DFT results

Within DFT-r2SCAN, Hf₄ZrN₄ (hafnium zirconium nitride) (I4/m) is found to have an interband ε2 (3 eV) of 8.7 and an interband ε2 (5 eV) of 4.5.
CaMnFeSi₂ (calcium manganese iron silicide) (I-4m2) was studied in DFT-r2SCAN, where its elastic constant (C11) equals 141 GPa, its elastic constant (C12) equals 54.1 GPa, its elastic constant (C13) equals 50.7 GPa, its elastic constant (C33) equals 174 GPa, its elastic constant (C44) equals 74.8 GPa and its elastic constant (C66) equals 73.3 GPa.
Within DFT-r2SCAN, the Ca-Mg-Zn-In compound Ca₂MgZn₄In₃ (P-4m2) is found to have a volume of 22.4 Å³/atom.
Within r2SCAN+rVV10 shifted to the HSE06 gap, C₁₆H₁₂N₄O₄Zn (C2/c) is found to have a refractive index at long wavelengths of 1.77, an electronic permittivity of 3.13, a refractive index at 589 nm of 1.81, a birefringence at long wavelengths of 0.285, a birefringence at 589 nm of 0.320 and a Abbe number of 23.
GdCuOTe (P4/nmm) was studied in DFT-HSE06, where its calculated band gap equals 2.12 eV.
Within DFT-r2SCAN, LiSr₂B₅O₁₀ (P2₁/m) is found to have a nearest neighbours (B–O) of 1.33 Å, a nearest neighbours (Li–O) of 1.88 Å and a nearest neighbours (Sr–O) of 2.53 Å.
SrAu₂Te₂ (strontium gold telluride) (I4₁/amd) was studied in r2SCAN + SOC, where its valence spin splitting equals 0.00 meV, its valence spin splitting coefficient α equals 0.00 eV Å, its conduction spin splitting equals 0.00 meV and its conduction spin splitting coefficient α equals 0.00 eV Å.
Within DFT-r2SCAN, the Mn-Co-Zn compound MnCo₂Zn₂ (R-3m) is found to have a quadrupole coupling size (Co) of 23.5 MHz, a highest NQR line (Co) of 5.04 MHz, a field gradient Vzz (Zn) of -0.05 ×10²¹ V/m², a field gradient's asymmetry (Zn) of 0.00, a quadrupole coupling size (Zn) of 0.151 MHz and a highest NQR line (Zn) of 0.045 MHz.